Q: What does scalar-relativistic CCSD(T) give for a two-atom system of uncharged B and Rb in free space (lowest-energy state found, zero impact parameter, as a function of c.m. collision energy) (remark: not checked against measurements)?
A: The distance of closest approach (at 1 eV) is 1.984 Å, the distance of closest approach (at 3 eV) is 1.739 Å, the distance of closest approach (at 10 eV) is 1.385 Å, the distance of closest approach (at 30 eV) is 1.101 Å, the distance of closest approach (at 100 eV) is 0.819 Å and the distance of closest approach (at 300 eV) is 0.572 Å.

Q: What does scalar-relativistic LDA give for a two-atom system of uncharged Cu and Kr in free space (lowest-energy state found, zero impact parameter, as a function of c.m. collision energy) (remark: not checked against measurements)?
A: The distance of closest approach (at 1000 eV) is 0.587 Å and the distance of closest approach (at 3000 eV) is 0.4084 Å.

Q: What does scalar-relativistic PBE0 give for a two-atom system of uncharged Na and Cd in free space (lowest-energy state found, zero impact parameter, as a function of c.m. collision energy) (remark: not checked against measurements)?
A: The distance of closest approach (at 1000 eV) is 0.505 Å and the distance of closest approach (at 3000 eV) is 0.3353 Å.

Q: What does scalar-relativistic LDA give for a two-atom system of uncharged Mo and Cs in free space (lowest-energy state found, zero impact parameter, as a function of c.m. collision energy) (remark: not checked against measurements)?
A: The distance of closest approach (at 1000 eV) is 0.712 Å and the distance of closest approach (at 3000 eV) is 0.512 Å.

Task: estimate the scalar-relativistic MP2 result for a two-atom system of uncharged Mg and Ba in free space (lowest-energy state found, zero impact parameter, as a function of c.m. collision energy) (remark: not checked against measurements).
Answer: distance of closest approach (at 1000 eV) 0.541 Å and distance of closest approach (at 3000 eV) 0.3626 Å

Q: What does scalar-relativistic PBE0 give for a two-atom system of uncharged F and S in free space (lowest-energy state found, zero impact parameter, as a function of c.m. collision energy) (remark: not checked against measurements)?
A: The distance of closest approach (at 1000 eV) is 0.3429 Å and the distance of closest approach (at 3000 eV) is 0.2102 Å.

Task: estimate the scalar-relativistic r2SCAN result for a two-atom system of uncharged As and Nb in free space (lowest-energy state found, zero impact parameter, as a function of c.m. collision energy) (remark: not checked against measurements).
Answer: distance of closest approach (at 1000 eV) 0.619 Å and distance of closest approach (at 3000 eV) 0.4431 Å

Task: estimate the scalar-relativistic r2SCAN result for an isolated pair of neutral Kr and Ag atoms (lowest electronic state found, head-on collision, by centre-of-mass energy) (remark: not checked against measurements).
Answer: distance of closest approach (at 1 eV) 2.272 Å, distance of closest approach (at 3 eV) 2.000 Å, distance of closest approach (at 10 eV) 1.705 Å, distance of closest approach (at 30 eV) 1.436 Å, distance of closest approach (at 100 eV) 1.148 Å and distance of closest approach (at 300 eV) 0.910 Å

Q: What does scalar-relativistic ωB97M-V give for a two-atom system of uncharged He and Li in free space (lowest-energy state found, zero impact parameter, as a function of c.m. collision energy) (remark: not checked against measurements)?
A: The distance of closest approach (at 1000 eV) is 0.0641 Å.

Q: What does scalar-relativistic Hartree-Fock give for a two-atom system of uncharged Cu and In in free space (lowest-energy state found, zero impact parameter, as a function of c.m. collision energy) (remark: not checked against measurements)?
A: The distance of closest approach (at 1000 eV) is 0.621 Å and the distance of closest approach (at 3000 eV) is 0.4497 Å.

Task: estimate the scalar-relativistic LDA result for a single gas-phase pair of neutral Zn atoms (lowest-energy state found, zero impact parameter, as a function of c.m. collision energy) (remark: not checked against measurements).
Answer: distance of closest approach (at 1 eV) 1.998 Å, distance of closest approach (at 3 eV) 1.779 Å, distance of closest approach (at 10 eV) 1.507 Å, distance of closest approach (at 30 eV) 1.257 Å, distance of closest approach (at 100 eV) 1.001 Å and distance of closest approach (at 300 eV) 0.779 Å

Task: estimate the scalar-relativistic CCSD(T) result for a two-atom system of uncharged Se and Pt in free space (lowest-energy state found, zero impact parameter, as a function of c.m. collision energy) (remark: not checked against measurements).
Answer: distance of closest approach (at 300 eV) 0.928 Å, distance of closest approach (at 1000 eV) 0.686 Å and distance of closest approach (at 3000 eV) 0.507 Å

Q: What does scalar-relativistic CCSD(T) give for a two-atom system of uncharged He and Kr in free space (lowest-energy state found, zero impact parameter, as a function of c.m. collision energy) (remark: the same calculation in r2SCAN missed its lab check on noble gases' repulsion below 80 eV; less sure, as one determinant describes the pair poorly)?
A: The distance of closest approach (at 30 eV) is 0.948 Å.

Task: estimate the scalar-relativistic PBE0 result for an isolated pair of neutral P and Hf atoms (lowest electronic state found, head-on collision, by centre-of-mass energy) (remark: not checked against measurements; lacks spin-orbit coupling, which matters here).
Answer: distance of closest approach (at 1 eV) 1.728 Å, distance of closest approach (at 3 eV) 1.668 Å, distance of closest approach (at 10 eV) 1.523 Å, distance of closest approach (at 30 eV) 1.309 Å, distance of closest approach (at 100 eV) 1.040 Å and distance of closest approach (at 300 eV) 0.801 Å

Task: estimate the scalar-relativistic PBE0 result for an isolated pair of neutral B and Ir atoms (lowest electronic state found, head-on collision, by centre-of-mass energy) (remark: not checked against measurements).
Answer: distance of closest approach (at 1000 eV) 0.4206 Å and distance of closest approach (at 3000 eV) 0.2754 Å

Q: What does scalar-relativistic PBE0 give for a two-atom system of uncharged N and Lu in free space (lowest-energy state found, zero impact parameter, as a function of c.m. collision energy) (remark: not checked against measurements)?
A: The distance of closest approach (at 1000 eV) is 0.4534 Å and the distance of closest approach (at 3000 eV) is 0.3052 Å.

Task: estimate the scalar-relativistic CCSD(T) result for a two-atom system of uncharged Tc and W in free space (lowest-energy state found, zero impact parameter, as a function of c.m. collision energy) (remark: not checked against measurements; lacks spin-orbit coupling, which matters here; less sure, as one determinant describes the pair poorly).
Answer: distance of closest approach (at 1 eV) 1.635 Å

Task: estimate the scalar-relativistic MP2 result for an isolated pair of neutral C and Rh atoms (lowest electronic state found, head-on collision, by centre-of-mass energy) (remark: not checked against measurements; far from CCSD(T), as second order isn't enough).
Answer: distance of closest approach (at 1 eV) 1.203 Å

Q: What does scalar-relativistic LDA give for a two-atom system of uncharged I and Tl in free space (lowest-energy state found, zero impact parameter, as a function of c.m. collision energy) (remark: not checked against measurements)?
A: The distance of closest approach (at 300 eV) is 1.044 Å, the distance of closest approach (at 1000 eV) is 0.783 Å and the distance of closest approach (at 3000 eV) is 0.575 Å.

Q: What does scalar-relativistic LDA give for a two-atom system of uncharged O and F in free space (lowest-energy state found, zero impact parameter, as a function of c.m. collision energy) (remark: not checked against measurements)?
A: The distance of closest approach (at 1 eV) is 1.000 Å, the distance of closest approach (at 3 eV) is 0.961 Å, the distance of closest approach (at 10 eV) is 0.876 Å, the distance of closest approach (at 100 eV) is 0.588 Å, the distance of closest approach (at 300 eV) is 0.4301 Å and the distance of closest approach (at 1000 eV) is 0.2646 Å.

Task: estimate the scalar-relativistic Hartree-Fock result for a two-atom system of uncharged Sc and Pb in free space (lowest-energy state found, zero impact parameter, as a function of c.m. collision energy) (remark: not checked against measurements; lacks spin-orbit coupling, which matters here).
Answer: distance of closest approach (at 1 eV) 2.321 Å, distance of closest approach (at 3 eV) 2.143 Å, distance of closest approach (at 10 eV) 1.834 Å, distance of closest approach (at 30 eV) 1.519 Å and distance of closest approach (at 100 eV) 1.180 Å

Task: estimate the scalar-relativistic LDA result for a two-atom system of uncharged Ag and Ba in free space (lowest-energy state found, zero impact parameter, as a function of c.m. collision energy) (remark: not checked against measurements).
Answer: distance of closest approach (at 1 eV) 2.097 Å, distance of closest approach (at 3 eV) 1.971 Å, distance of closest approach (at 10 eV) 1.749 Å, distance of closest approach (at 30 eV) 1.502 Å, distance of closest approach (at 100 eV) 1.223 Å and distance of closest approach (at 300 eV) 0.983 Å

Q: What does scalar-relativistic PBE0 give for a two-atom system of uncharged Cd and Pt in free space (lowest-energy state found, zero impact parameter, as a function of c.m. collision energy) (remark: not checked against measurements; lacks spin-orbit coupling, which matters here)?
A: The distance of closest approach (at 1 eV) is 2.042 Å, the distance of closest approach (at 3 eV) is 1.933 Å, the distance of closest approach (at 10 eV) is 1.744 Å, the distance of closest approach (at 30 eV) is 1.521 Å and the distance of closest approach (at 100 eV) is 1.247 Å.

Q: What does scalar-relativistic Hartree-Fock give for a two-atom system of uncharged B and Ag in free space (lowest-energy state found, zero impact parameter, as a function of c.m. collision energy) (remark: not checked against measurements)?
A: The distance of closest approach (at 1 eV) is 1.719 Å, the distance of closest approach (at 3 eV) is 1.544 Å, the distance of closest approach (at 10 eV) is 1.281 Å, the distance of closest approach (at 30 eV) is 1.038 Å, the distance of closest approach (at 100 eV) is 0.800 Å and the distance of closest approach (at 300 eV) is 0.598 Å.